Q: What does r2SCAN ΔSCF on HSE06 geometries give for an Al atom (bonded to 4 O at 1.69 to 1.82 Å; 2.8 Å from the defect's centre; 4.0 Å into the amorphous Al2O3 from the interface) at an O vacancy with added N (charge +4; spin moment 1 μB; 1.5 Å into the amorphous Al2O3 from the interface) in a stack of a-Al<sub>2</sub>O<sub>3</sub>-coated a-InGaZnO<sub>4</sub> (remark: atoms' shifts narrowly missed their lab check; one small model of the interface; the mean of any spin-split line; includes a wider rearrangement of the stack; an unsure alignment; atoms move off their sites; the frozen core made Al's shifts 12% off in test molecules)?
A: The ΔBE (Al 2p, same atom, with defect minus without) is 1.02 eV.